Compound, Space group, Case, Functional, Remark, Result
Nb4N3, I4/mmm, "Au on N's site, the lowest of the inequivalent sites, rich limits set by the pure elements or spontaneous vacancies, ignoring other compounds", RPBE on r2SCAN geometries, not checked against measurements, "solution energy (Nb-rich, Au from bulk Au) 5.29 eV; solution energy (N-rich, Au from bulk Au) 7.11 eV"
an extra Rh atom in organosilicate glass (SiCOH) with one methyl group to three Si, -, "charge -1, Fermi level at mid-gap, mean over cells' lowest sites", HSE06 on r2SCAN geometries, not checked against measurements; the glass is a bond-switching model, solution energy (against a free Rh atom) 0.25 eV